Calculated properties

Formula & Space group & Method & Remark & Result \\
\hline
(10-10) CoTa4C2 surface & P63/mmc & r2SCAN & - & electron work function 4.1 eV \\
DyCuGe & P63mc & r2SCAN, with independent particles & - & extinction coefficient κ of the film at a wavelength of 193 nm 2.21; thin-film refractive index (n) at λ = 193 nm 1.49 \\
potassium neodymium double tungstate & C2/m & HSE06 & 4f levels left out & calculated electronic band gap 5.2 eV \\
(0 0 1) Lu4SiSe3 surface & I4/mmm & r2SCAN & - & surface energy per unit area 0.7 J m-2 \\
Pd5SrAs3 & Cmcm & r2SCAN & - & formation enthalpy -0.6 eV per atom \\
Ba2AgCoN2 & Pmmm & Boltzmann equation in r2SCAN & without scattering by electrons or spins & κL anisotropy (max/min) at 300 K from the r²SCAN phonon BTE 6.30; κ_lat along the lowest-conductivity axis (T = 300 K, BTE, r²SCAN) 2.13 W/m-K; directionally averaged lattice thermal conductivity κL at 300 K from the r2SCAN phonon BTE 6.73 W/m-K \\
CsCu3TiSe4 & P21/m & r2SCAN+rVV10 & - & volume 24 Å3/atom \\
chalcopyrite silver thioaluminate & I-42d & Boltzmann equation in r2SCAN & - & proportion of κL due to wave-like phonon tunnelling at 300 K (Boltzmann equation, r2SCAN) 15.36 %; κL anisotropy (max/min) at 300 K from the r²SCAN phonon BTE 1.06; κ_lat along the lowest-conductivity axis (T = 300 K, BTE, r²SCAN) 1.08 W/m-K; mean ratio of phonon line width to phonon frequency at 300 K (DFT-BTE, r2SCAN) 4.23 %; directionally averaged lattice thermal conductivity κL at 300 K from the r2SCAN phonon BTE 1.12 W/m-K \\